Simulation summary

β-ZrSi by r²SCAN -> resistivity times mean free path along worst axis 26.8 ×10⁻¹⁶ Ω m²
hexagonal TmNi3Ga2 (P6/mmm, #191) by r²SCAN -> energy of formation -0.6 eV per atom
monoclinic Dy5Mo2O12 (C2, #5) by r2SCAN+U -> elastic constant (C11) 304 GPa, elastic constant (C12) 101 GPa, elastic constant (C13) 130 GPa, elastic constant (C22) 246 GPa, elastic constant (C23) 112 GPa, elastic constant (C33) 289 GPa
tetragonal Sr2RhZn3Ga4 (P-4m2, #115) by r²SCAN -> field gradient Vzz (Rh) 1.91 ×10²¹ V/m², field gradient's asymmetry (Rh) 0.00
orthorhombic LuNiSi2 (Cmcm, #63) by r²SCAN -> energy of formation -0.8 eV per atom
cubic Sm3Au3Bi4 (I-43d, #220) by r2SCAN+rVV10 -> bulk over shear modulus 1.99, longitudinal sound speed 3.35 km/s, transverse sound speed 1.84 km/s, mean sound speed 2.05 km/s, Debye temperature 206 K, minimum lattice thermal conductivity 0.45 W/(m K)
monoclinic C6H16I4N2Pb (P2_1/c, #14) by r2SCAN+rVV10 -> bulk over shear modulus 3.83, longitudinal sound speed 2.37 km/s, transverse sound speed 1.04 km/s, mean sound speed 1.18 km/s, Debye temperature 143 K, minimum lattice thermal conductivity 0.41 W/(m K)
SrYNi2As2 (P-3m1) by r²SCAN -> quadrupole coupling size (As) 17.5 MHz, highest NQR line (As) 8.76 MHz
SrEuGe2N4 (I-4) by r²SCAN -> electron density of states mass 0.19 m_e, effective density of conduction states at 300 K 2.1e+18 per cm³, distance to the next conduction band of its spin 0.54 eV, distance to the conduction bottom of the other spin 0.20 eV, hole density of states mass 39 m_e, effective density of valence states at 300 K 6e+21 per cm³
rhombohedral YMgPt4Ga2 (R-3m, #166) by r²SCAN -> energy of formation -0.9 eV per atom
tetragonal ThMgSn (I4/mmm, #139) by r²SCAN -> field gradient Vzz (Th) 13.9 ×10²¹ V/m², field gradient's asymmetry (Th) 0.00, quadrupole coupling size (Th) 1043 MHz, highest NQR line (Th) 313 MHz, field gradient Vzz (Mg) 0.55 ×10²¹ V/m², field gradient's asymmetry (Mg) 0.16
monoclinic NaNpWO4(SO4) (C2, #5) by r2SCAN shifted to the HSE06 gap -> onset of direct absorption at 1 per μm 3.20 eV, calculated onset above band gap 0.08 eV, onset of direct absorption at 10 per μm 3.43 eV, direct absorption at 589 nm 0.00 per μm, efficiency of an ideal solar cell 0.5 μm thick by direct absorption 2.8 %
tetragonal CaCo2N2 (I4/mcm, #140) by r²SCAN -> mean Bader basin volume (Ca) 13.7 Å³, mean Bader basin volume (Co) 13.9 Å³, mean Bader basin volume (N) 13.5 Å³
rhombohedral Mg8Mn3O11 (R-3m, #166) by r2SCAN+U shifted to the HSE06 gap -> onset of direct absorption at 1 per μm 5.07 eV, calculated onset above band gap 0.96 eV, onset of direct absorption at 10 per μm 6.08 eV, direct absorption at 589 nm 0.00 per μm, efficiency of an ideal solar cell 0.5 μm thick by direct absorption 0.0 %
monoclinic La2AuAs2O (C2/m, #12) by r²SCAN -> electrons per atom (filled shells, As 4s) 1.6, band centre from the valence band top (filled shells, As 4s) -11.28 eV, electrons per atom (filled shells, As 4p) 3.7, band centre from the valence band top (filled shells, As 4p) -3.12 eV, electrons per atom (filled shells, O 2p) 4.7, band centre from the valence band top (filled shells, O 2p) -4.46 eV
monoclinic SrZn11Al (C2/m, #12) by r²SCAN -> width of hyperbolic range 0.00 eV, mean interband ε2 from 800 to 2500 nm 66
Ba8PN3I4 (R-3m) by r2SCAN+rVV10 -> calculated band gap 1.2 eV
orthorhombic Sr2SnS4 (Pnma, #62) by r2SCAN+rVV10 -> electrons per atom (filled shells, Sn 5s) 1.1, band centre from the valence band top (filled shells, Sn 5s) -7.67 eV, electrons per atom (filled shells, Sn 5p) 2.0, electrons per atom (filled shells, S 3p) 5.1, band centre from the valence band top (filled shells, S 3p) -1.15 eV
tetragonal Mg2Ga9Sn (P4/mmm, #123) by r²SCAN -> interband ε2 (0.5 eV) 234, interband ε2 (0.75 eV) 166, interband ε2 (1 eV) 115, interband ε2 (1.25 eV) 72, interband ε2 (1.5 eV) 42, interband ε2 (2 eV) 20
hexagonal La5MgIn3 (P6_3/mcm, #193) by r²SCAN -> plasma frequency 1.57 eV, rms Fermi velocity 2.06 ×10⁵ m/s, resistivity times mean free path 44.1 ×10⁻¹⁶ Ω m², lowest plasma frequency 1.43 eV, highest plasma frequency 1.83 eV, resistivity times mean free path along best axis 33.4 ×10⁻¹⁶ Ω m²
SrGdCrO4 (I4mm) by r2SCAN+U shifted to the HSE06 gap -> onset of direct absorption at 1 per μm 4.40 eV, calculated onset above band gap 0.32 eV, onset of direct absorption at 10 per μm 4.75 eV, direct absorption at 589 nm 0.00 per μm, efficiency of an ideal solar cell 0.5 μm thick by direct absorption 0.0 %
tetragonal CuC8H16S4Br (I4, #79) by r2SCAN+rVV10 -> electrons per atom (filled shells, Cu 3d) 9.8, band centre from the valence band top (filled shells, Cu 3d) -1.33 eV, electrons per atom (filled shells, C 2p) 3.2, electrons per atom (filled shells, H 1s) 0.6, band centre from the valence band top (filled shells, H 1s) -6.95 eV, electrons per atom (filled shells, S 3p) 4.1
tetragonal CrFe8 (I4/mmm, #139) by r²SCAN -> net moment 2.0 μB per atom
tetragonal Cs4TeS (P4/mmm, #123) by r2SCAN+rVV10 -> energy above hull 34 meV/atom, cohesive energy 2.68 eV/atom, density 3.79 g/cm³, formation energy with spin-orbit coupling -1.233 eV/atom